With r2SCAN+rVV10, we obtain for Si2Cl6 on 1 ML Cl-capped Si(111) (one Cl atop each top Si) (0.87 intact molecules per nm²) a shortest nonbonded distance from adsorbate Cl to surface Cl of 3.46 Å, a largest change in Si-Cl bond length on adsorption of 0.002 Å and a largest change in Si-Si bond length on adsorption of 0.000 Å.